Calculated properties

| Compound | Functional | Remark | Hole barrier [eV] |
|---|---|---|---|
| SnZr deposited on a-SiO2 | r2SCAN with HSE06 band edges | a learned potential made the glass; doubtful | 5.022 |
| gallium nitride–a-B0.9Y0.1O1.5 interface | r2SCAN with hybrid band edges | a learned potential made the glass | 2.261 |
| Ta3Ag deposited on a-ZrO2 | r2SCAN with HSE06 band edges | a learned potential made the glass; doubtful | 4.004 |
| Pd3Mn deposited on a-HfO2 | r2SCAN with HSE06 band edges | a learned potential made the glass; doubtful | 3.224 |